Computed values

Calculations on Cu$_5$ZnGa$_2$ [I4/mmm, No. 139] with r2SCAN yield an interband ε2 (3 eV) of 11 and an interband ε2 (5 eV) of 7.2.
With r2SCAN, we obtain for Cs$_3$Pr(PO$_4$)$_2$ [P$\bar{3}$m1, No. 164] a formation energy of -2.7 eV per atom.
With r2SCAN+rVV10, we obtain for CaBiInBr$_6$ [P$\bar{3}$1c, No. 163] a mean Bader charge (Ca) of 1.56 e, a mean Bader charge (Bi) of 1.53 e, a mean Bader charge (In) of 0.79 e and a mean Bader charge (Br) of -0.65 e.
With r2SCAN, we obtain for Ta5Al3C [P63/mcm] an electrons per atom (filled shells, Ta 5d) of 4.0, a band centre from the Fermi level (filled shells, Ta 5d) of -2.65 eV, an electrons per atom (filled shells, Al 3p) of 2.4, a band centre from the Fermi level (filled shells, Al 3p) of -3.04 eV, an electrons per atom (filled shells, C 2p) of 3.2 and a band centre from the Fermi level (filled shells, C 2p) of -4.67 eV.
Calculations on Fr3Ca2I2Cl5 [I4/mmm] with r2SCAN+rVV10 yield a mean Bader charge (Fr) of 0.85 e, a mean Bader charge (Ca) of 1.58 e, a mean Bader charge (I) of -0.79 e and a mean Bader charge (Cl) of -0.83 e.
Calculations on Ba$_2$BeAs$_2$ [Ibam, No. 72] with r2SCAN+rVV10 shifted to the HSE06 gap yield a refractive index at 589 nm (along a) of 3.51, a refractive index at 589 nm (along b) of 3.55 and a refractive index at 589 nm (along c) of 3.66.
With r2SCAN, we obtain for YCuAl$_3$ [Pnma, No. 62] an interband ε2 (3 eV) of 21 and an interband ε2 (5 eV) of 7.1.
With r2SCAN, we obtain for YPd$_2$Au$_3$ [Imm2, No. 44] an electrons per atom (filled shells, Y 4d) of 2.0, a band centre from the Fermi level (filled shells, Y 4d) of -3.20 eV, an electrons per atom (filled shells, Pd 4d) of 9.4, a band centre from the Fermi level (filled shells, Pd 4d) of -2.77 eV, an electrons per atom (filled shells, Au 5d) of 9.7 and a band centre from the Fermi level (filled shells, Au 5d) of -4.64 eV.
Calculations on C$_{15}$H$_{10}$F$_3$NO$_2$ [P2$_1$, No. 4] with r2SCAN+rVV10 shifted to the HSE06 gap yield a refractive index at long wavelengths of 1.83, an electronic permittivity of 3.35, a refractive index at 589 nm of 1.91, a birefringence at long wavelengths of 0.196, a birefringence at 589 nm of 0.215 and a Abbe number of 13.
Calculations on Mg6AuZn5 [P2/m] with r2SCAN yield a reflectance (450 nm) of 74 %, a reflectance (550 nm) of 89 %, a reflectance (633 nm) of 91 % and a reflectance (650 nm) of 91 %.
With r2SCAN+rVV10 shifted to the HSE06 gap, we obtain for Ca3GeSe4 [Pmm2] a refractive index at long wavelengths of 2.79, an electronic permittivity of 7.81, a refractive index at 589 nm of 3.09, a birefringence at long wavelengths of 0.330, a birefringence at 589 nm of 0.543 and an onset of direct absorption at 1 per μm of 1.51 eV.
With r2SCAN, we obtain for L12 LaPb$_3$ [Pm$\bar{3}$m, No. 221] a shear modulus of 17.8 GPa, a Young's modulus of 47.9 GPa, a Poisson ratio of 0.35, a density of 10.4 g/cm³, a hydrostatic bulk modulus of 52.3 GPa and a universal anisotropy index of 1.3.
Calculations on Y3IrCu3 [C2/m] with r2SCAN yield a states at the Fermi level of 0.59 per eV per atom.
With r2SCAN, we obtain for La$_5$O$_4$(TeO$_3$)$_2$Cl$_3$ [C2/m, No. 12] a field gradient Vzz (Te) of -48.7 ×10²¹ V/m² and a field gradient's asymmetry (Te) of 0.14.
Calculations on Ca$_2$Ir$_3$AgGe$_4$ [P$\bar{4}$m2, No. 115] with r2SCAN yield a formation energy of -0.5 eV per atom.
With r2SCAN, we obtain for 121Sb Mössbauer spectroscopy of Y$_2$SbO$_2$ [I4/mmm, No. 139] an isomer shift against InSb (Sb) of -0.49 mm/s, a quadrupole coupling (Sb) of 16.39 mm/s, a field gradient Vzz (Sb) of -37.4 ×10²¹ V/m² and a field gradient's asymmetry (Sb) of 0.00.
With r2SCAN, we obtain for LaNiPdSi$_2$ [I$\bar{4}$m2, No. 119] a colour CIELAB (L*) of 70, a colour CIELAB (a*) of 1, a colour CIELAB (b*) of -2 and a colour CIELAB (C*) of 2.
With r2SCAN+rVV10, we obtain for Ba$_2$PmInS$_5$ [Cmc2$_1$, No. 36] a volume of 27 Å³ per atom.
Calculations on ordered BiSI$_{0.5}$Cl$_{0.5}$ [Pmm2, No. 25] with r2SCAN+rVV10 yield an energy above hull of 57 meV/atom, a cohesive energy of 2.94 eV/atom, a density of 5.69 g/cm³ and a formation energy with spin-orbit coupling of -0.492 eV/atom.
With r2SCAN, we obtain for Sr$_4$GeBi [C2/c, No. 15] a resistivity times mean free path along worst axis of 868 ×10⁻¹⁶ Ω m² and a spin polarisation of current of 6 %.
With r2SCAN, we obtain for Ag$_6$Al$_5$ [P$\bar{1}$, No. 2] a nearest neighbours (Ag–Al) of 2.72 Å.
Calculations on Ta3NbMn2 [P4/mmm] with r2SCAN yield a field gradient Vzz (Nb) of 3.75 ×10²¹ V/m², a field gradient's asymmetry (Nb) of 0.00, a quadrupole coupling size (Nb) of 29.0 MHz, a highest NQR line (Nb) of 4.83 MHz, a field gradient Vzz (Mn) of -1.99 ×10²¹ V/m² and a field gradient's asymmetry (Mn) of 0.00.
With r2SCAN, we obtain for PuOsB2 [Pnma] a formation energy of -0.5 eV per atom.
With r2SCAN, we obtain for PdAuZn [Cm, No. 8] a permittivity at 633 nm (ε1) of -6.7 and a permittivity at 633 nm (ε2) of 15.